the reaction chain-C6* → CCCC* + C2* on Al/Co-terminated CoAl(110), chain-C6: a chain of bare carbon atoms by harmonic transition-state theory on RPBE//rev-vdW-DF2 (remark: the barrier may be too low, as DFT didn't follow the whole path) -> log10 of the forward rate constant in s⁻¹ (200 °C) -6.0, log10 of the forward rate constant in s⁻¹ (300 °C) -3.0, log10 of the forward rate constant in s⁻¹ (400 °C) -0.9